First-principles data

Formula, Symmetry, Case, Theory, Remark, Result
SnSi4, R3m, "Co substituting for Si (site 8 of 8), 1 in 32", r²SCAN, "doubtful: the moment doesn't fit the electron count, so bands are partly filled on this k-mesh", computed highest occupied to lowest unoccupied eigenvalue gap 0.000 eV
ordered W0.5Mo0.5Se2, "Pmma, orthorhombic", "ultrathin sheet, 3L", optB86b-vdW, -, VBM depth below vacuum 5.10 eV